Calculated properties

formula  case  theory  remark  result
Ge at the Σ3 symmetric tilt boundary with (112) boundary plane and [11̄0] tilt axis in fcc Cu  one solute atom per 0.63 nm²  RPBE  the same calculation in r2SCAN missed its lab check  solute binding energy at the most stable site relative to a substitutional site in bulk Cu, negative if bound -0.09 eV
Cr at the Cu(111)/TiN(111) coincidence interface with N-terminated TiN  substituting on the most compressed Cu site, one solute atom per 0.66 nm², matched at 4:3 surface cells, rotated by 30°, TiN strained by -2.4% and -2.4%  r2SCAN meta-GGA  not checked against measurements; an idealized interface, with no sites tried inside the TiN; the two sides sheared, so it depends on the coverage  E_seg vs. substitutional solute in bulk Cu (E_seg < 0: segregation favored) -0.09 eV